First-principles data

| Crystal | Space group | Case | Theory | Remark | Result | measured |
|---|---|---|---|---|---|---|
| monoclinic La₂Lu(BO₃)₃ | P2₁/c | - | r²SCAN | - | volume 11.9 Å³ per atom | - |
| LaFe6Ni2TlSb24 | R-3 | - | r²SCAN | - | density 8.06 g/cm³; energy above competing phases 27 meV/atom; cohesive energy 3.17 eV/atom | - |
| rhombohedral Ca₂Zr₇O₁₆ | R3̄ | - | r²SCAN | - | electronic permittivity 4.48; lowest optical vibration at Γ 116 cm⁻¹; highest vibration at Γ, with the longitudinal shift 785 cm⁻¹; mean frequency of the polar vibrations 251 cm⁻¹ | - |
| orthorhombic AgAl(AsO₄)F(1 0 0) | Pnna | - | r2SCAN+rVV10 | - | ionization energy 6.63 eV | - |
| rhombohedral Pd₃In₂S₂ | R3̄m | - | r²SCAN | - | density 7.67 g/cm³; energy above competing phases 66 meV/atom; cohesive energy 3.83 eV/atom; states at Fermi level 0.37 per eV per atom | - |
| tetragonal Nb₂ReB₂ | P4/mbm | - | GGA-PBEsol | - | formation energy -0.70 eV per atom | - |
| rhombohedral RbSc₂NbO₆ | R3̄ | - | PBE0, of the electrons alone, at long wavelengths | - | birefringence 0.359; refractive index 1.749 | - |
| monoclinic Ba(IO₃)₂ | Cc | - | r2SCAN+rVV10 | - | energy above competing phases 12 meV/atom | - |
| monoclinic Ag₄PbP₁₂ | P2₁/c | - | r²SCAN | - | bulk modulus 64 GPa | - |
| monoclinic YMg₅Al₉C₁₀(5 1 2̄) | Cm | - | r²SCAN | may be polar | surface energy 1.82 J/m² | - |
| Ca3GeO | Pnma | - | r²SCAN | - | formation energy -1.74 eV per atom | - |
| monoclinic Zn₁₀Si₉As₁₄P₂Te₄ | C2 | - | r2SCANh | - | volume 22.3 Å³ per atom | - |
| tetragonal Li₂SrPbV₂O₈ | P4̄ | start: r²SCAN | G0W0 from r2SCAN | - | least direct gap by G0W0 from r2SCAN 5.20 eV; excess of the least direct gap over the band gap by G0W0 from r2SCAN 0.00 eV | - |
| triclinic Ge₅As₄P₂₅ | P1̄ | - | r2SCAN+rVV10 | - | volume 21.4 Å³ per atom | - |
| orthorhombic InAlO₃ | Pna2₁ | - | HSE | - | calculated band gap 4.00 eV | - |
| rock-salt YN | Fm-3m | - | r²SCAN | - | formation energy -1.96 eV per atom | formation enthalpy -301 kJ/mol, or -1.56 eV/atom (298 K) |